When the (100) facet of tetragonal Ni2AuIn (space group I-4m2, tetragonal) (t_film = 5.7 Å) is calculated with LDA (remark: doubtful: it includes the strain energy of another functional's geometry), the E_surf is 2.04 J m-2. We ran LDA on a neutral Sn vacancy (4-fold site) in Ba2Pd4AuSn3 (space group P-4m2) (40-atom cell, from the pure elements) (remark: doubtful: it includes the strain energy of another functional's geometry) and found that its defect formation enthalpy ΔH_f is 2.04 eV. When orthorhombic Cu3VS2Te2 (space group Cmm2, orthorhombic) is calculated with TASK, the theoretical VBM–CBM gap is 0.83 eV. When the (001) facet of perovskite YRuO3 (t_film = 10.2 Å) is calculated with HSE (remark: doubtful: it includes the strain energy of another functional's geometry), the E_surf is 1.72 J m-2. When the (11-20) surface of Ga3AlP2Sb2 (space group R3m) (6.1 Å film) is calculated with BEEF-vdW, the ionization potential is 5.24 eV. When BaAg2VSe2S2 (space group C2) is calculated with mBEEF, the net magnetization is 0.13 μB per atom. When the (010) surface of FrZnI3 (space group Cmc21) (7.4 Å film) is calculated with r²SCAN, the mean nearest-neighbor separation is 2.894 Å, the slab thickness between the outermost nuclei is 4.149 Å and the closest atom–atom distance is 2.581 Å. When a (110) surface slab of Mg4AgIn5 (thickness ≈ 9 Å) is calculated with GGA-PBEsol, the cell parameter a is 4.529 Å, the lattice parameter b is 21.32 Å, the mean nearest-neighbor separation is 3.054 Å and the out-of-plane distance between the outermost atoms is 7.149 Å. When a neutral O interstitial defect (O_i) in tetragonal Rh3Zn (space group I4/mmm, tetragonal) (supercell size: 32 atoms, chemical potential limit: Zn-rich) is calculated with HSE (remark: doubtful: it includes the strain energy of another functional's geometry), the defect formation enthalpy ΔH_f is 1.58 eV. We ran GFN1-xTB (tight binding) on triclinic AlGe9Si2 (space group P1, triclinic) (middle dopant pair) (remark: doubtful: the reference from which the result counts may be unsound) and found that its defect pairing energy (negative when pairing is favourable) is 0.110 eV. When Ba3CaTe3Se (space group Amm2) is calculated with r²SCAN, the volume is 39.5 Å³ per atom. When a neutral Ag vacancy (VAg) in monoclinic Pd6Au2Ag (space group C2/m, monoclinic) (36 atoms/cell) is calculated with GGA-PBEsol, the density of states within about 0.4 eV of the Fermi energy is 1.313 states/eV per atom. We ran r²SCAN on tetragonal TiMoC (space group I41md, tetragonal) and found that its enthalpy of formation is -0.47 eV/atom. When Se substituting for P (SeP) (site 1 of 2) in trigonal Ga3PAsSb (space group P3m1, trigonal) (sublattice concentration 1/8) is calculated with r2SCAN+SOC (remark: doubtful), the substitutional energy is 0.23 eV. When a neutral Ga-on-P antisite defect (GaP) (site 2 of 4) in triclinic ordered Ga1.5Al0.5NP (space group P1, triclinic) (32 atoms/cell) is calculated with r²SCAN, the theoretical energy gap between occupied and unoccupied states is 0.000 eV. When the (001) surface of Mg5Rh6Cu (space group Immm) (13.0 Å film) is calculated with r²SCAN, the E_surf is 1.72 J m-2.